First-principles data

N12 gives Ni<sub>5</sub>Pt<sub>6</sub>Pd in Immm, orthorhombic a DOS within ~0.4 eV of E<sub>F</sub> of 1.500 states/eV per atom, a spin polarization near E<sub>F</sub> of -32.12 % and a largest single-site spin moment (m<sub>max</sub>) of 0.681 μB.
r2SCAN+rVV10 gives VMo<sub>3</sub>Se<sub>4</sub>Te<sub>4</sub> in Pm, monoclinic a DOS within ~0.4 eV of E<sub>F</sub> of 0.354 states/eV per atom.
v2-sregTM predicts that Nb<sub>3</sub>WS<sub>7</sub>Te in Pm, monoclinic (+2.4% biaxial strain in the (001) plane, other dimensions held) has a DOS within ~0.4 eV of E<sub>F</sub> of 0.578 states/eV per atom.
optPBE-vdW gives Ga<sub>2</sub>Mn<sub>7</sub>O<sub>6</sub> in C2/m, monoclinic a DOS within ~0.4 eV of E<sub>F</sub> of 0.526 states/eV per atom, a spin polarization near E<sub>F</sub> of -8.03 % and a largest single-site spin moment (m<sub>max</sub>) of 3.760 μB.
PBEsol gives Fe2PtNi9 in Cmmm (+1.5% uniaxial strain along [001]) a DOS within ~0.4 eV of E<sub>F</sub> of 1.104 states/eV per atom, a spin polarization near E<sub>F</sub> of -50.35 %, a largest single-site spin moment (m<sub>max</sub>) of 2.825 μB, an elastic strain energy of 1.275 meV per atom and an axial stress under uniaxial loading (tensile positive) of 2.481 GPa.
PBEsol predicts that PbAg<sub>4</sub>GeS<sub>6</sub> in Cm, monoclinic (at 8 GPa) has a DOS within ~0.4 eV of E<sub>F</sub> of 0.260 states/eV per atom.
r2SCAN+D3(BJ) gives C2P2O6Te2 in C2/c (at 6 GPa) a DOS within ~0.4 eV of E<sub>F</sub> of 0.133 states/eV per atom.
rVV10 gives Ir<sub>6</sub>NbTi<sub>5</sub> in Immm, orthorhombic a DOS within ~0.4 eV of E<sub>F</sub> of 0.629 states/eV per atom.
r2SCAN gives GaAlMg<sub>5</sub>Ca in C2/c, monoclinic a DOS within ~0.4 eV of E<sub>F</sub> of 0.356 states/eV per atom.
PBEsol+SOC predicts that L10 MnPt (remark: doubtful: the run may have ended in a false, metastable or unconverged electronic or spin state) has a DOS within ~0.4 eV of E<sub>F</sub> of 0.659 states/eV per atom.
r2SCAN+D3(BJ) predicts that Ta2TiNb12 in I4/m has a DOS within ~0.4 eV of E<sub>F</sub> of 1.382 states/eV per atom.
r2SCAN predicts that TiSnSe<sub>4</sub> in P-42c, tetragonal (at 3 GPa) has a DOS within ~0.4 eV of E<sub>F</sub> of 0.172 states/eV per atom.
PBEsol predicts that VCoCd2 in P4/mmm has a DOS within ~0.4 eV of E<sub>F</sub> of 1.089 states/eV per atom, a spin polarization near E<sub>F</sub> of -32.44 % and a largest single-site spin moment (m<sub>max</sub>) of 1.951 μB.
TM gives SnIn<sub>2</sub>GeTe<sub>4</sub> in P-1, triclinic (P2/m order) a DOS within ~0.4 eV of E<sub>F</sub> of 0.390 states/eV per atom.
LDA (VWN) predicts that Pd<sub>6</sub>Fe<sub>5</sub>Ge in Immm, orthorhombic has a DOS within ~0.4 eV of E<sub>F</sub> of 0.865 states/eV per atom, a spin polarization near E<sub>F</sub> of -62.29 % and a largest single-site spin moment (m<sub>max</sub>) of 2.927 μB.
r2SCAN+D3(BJ)-ATM predicts that niobium ditelluride in P-6m2, hexagonal (-3% uniaxial strain along [1-100], other dimensions held) has a DOS within ~0.4 eV of E<sub>F</sub> of 0.735 states/eV per atom.
PBEsol+SOC predicts that LaCeCu2Si2 in P-6m2 has a DOS within ~0.4 eV of E<sub>F</sub> of 1.652 states/eV per atom, a largest single-site spin moment (m<sub>max</sub>) of 0.453 μB and a largest single-atom μ<sub>orb</sub> (magnitude) of 0.228 μB.
LDA predicts that NbTi<sub>3</sub>N<sub>2</sub> in Imma, orthorhombic has a DOS within ~0.4 eV of E<sub>F</sub> of 0.525 states/eV per atom.
PBEsol gives Tl<sub>3</sub>AlNi<sub>6</sub>Y<sub>2</sub> in C2/m, monoclinic (+3% biaxial strain in the (100) plane) a DOS within ~0.4 eV of E<sub>F</sub> of 0.854 states/eV per atom, an elastic strain energy of 9.935 meV per atom and a mean in-plane normal stress in the tension-positive convention of 2.949 GPa.
PBEsol predicts that In<sub>2</sub>Bi<sub>2</sub>AgAu<sub>3</sub> in Cm, monoclinic has a DOS within ~0.4 eV of E<sub>F</sub> of 0.382 states/eV per atom and an energy relative to the Pmmm ordering of -52.26 meV per atom.
PBEsol gives VLaSrO<sub>4</sub> in Fmm2, orthorhombic (remark: doubtful: it relaxed to a cell whose proportions differ from the given one's by over 8%) a DOS within ~0.4 eV of E<sub>F</sub> of 0.329 states/eV per atom, a spin polarization near E<sub>F</sub> of 58.72 %, a largest single-site spin moment (m<sub>max</sub>) of 1.304 μB and a total energy with respect to the Cmmm structure of -4.79 meV per atom.
rev-vdW-DF2 predicts that GeIn<sub>4</sub>STe<sub>6</sub> in P-3m1, trigonal (-3% biaxial strain in the (0001) plane, other dimensions held) has a DOS within ~0.4 eV of E<sub>F</sub> of 0.408 states/eV per atom, an elastic strain energy of 16.93 meV per atom and a mean in-plane normal stress in the tension-positive convention of -3.069 GPa.
HSE06 gives CoIrV<sub>2</sub> in R-3m, rhombohedral (remark: not the ground state) a DOS within ~0.4 eV of E<sub>F</sub> of 0.528 states/eV per atom, a spin polarization near E<sub>F</sub> of 52.30 % and a largest single-site spin moment (m<sub>max</sub>) of 2.025 μB.
PBEsol predicts that WTi2IrO8 in Cmm2 (+0.75% uniaxial strain along [001]) has a DOS within ~0.4 eV of E<sub>F</sub> of 0.216 states/eV per atom, an elastic strain energy of 0.440 meV per atom and an axial stress under uniaxial loading (tensile positive) of 1.817 GPa.
optB88-vdW gives MoSnS<sub>4</sub> in Pmma, orthorhombic (+1.6% biaxial strain in the (010) plane) a DOS within ~0.4 eV of E<sub>F</sub> of 0.371 states/eV per atom.
LDA predicts that manganese selenide in P6<sub>3</sub>/mmc, hexagonal (spins up-down-up-down) has a DOS within ~0.4 eV of E<sub>F</sub> of 0.748 states/eV per atom, a largest single-site spin moment (m<sub>max</sub>) of 2.921 μB and a ΔE vs. the calculation with initially parallel spins of -113.1 meV per Mn atom.
BEEF-vdW predicts that CuCo<sub>5</sub>Ta<sub>6</sub> in Immm, orthorhombic has a DOS within ~0.4 eV of E<sub>F</sub> of 0.828 states/eV per atom, a spin polarization near E<sub>F</sub> of 7.61 % and a largest single-site spin moment (m<sub>max</sub>) of 1.398 μB.
rVV10 predicts that C<sub>4</sub>H<sub>2</sub>N<sub>2</sub>S<sub>4</sub> in P2<sub>1</sub>/c, monoclinic (at 4.5 GPa) has a DOS within ~0.4 eV of E<sub>F</sub> of 0.201 states/eV per atom.
r2SCAN predicts that Au<sub>5</sub>AgCo in R3m, rhombohedral (spins alternating (11-20) planes) has a DOS within ~0.4 eV of E<sub>F</sub> of 0.335 states/eV per atom, a largest single-site spin moment (m<sub>max</sub>) of 2.018 μB and a ΔE vs. the FM-initialized calculation of -29.96 meV per Co atom.
PBEsol gives Nb6Pd7 in R-3m a DOS within ~0.4 eV of E<sub>F</sub> of 1.052 states/eV per atom.
r2SCAN gives PdFe<sub>3</sub>Ir<sub>3</sub> in Cmcm, orthorhombic a DOS within ~0.4 eV of E<sub>F</sub> of 0.867 states/eV per atom and a largest single-site spin moment (m<sub>max</sub>) of 3.190 μB.
r2SCAN gives Co<sub>2</sub>Lu<sub>2</sub>Y<sub>2</sub>Mg<sub>3</sub> in Pm, monoclinic a DOS within ~0.4 eV of E<sub>F</sub> of 0.818 states/eV per atom and an energy relative to the P2/m ordering of -7.243 meV per atom.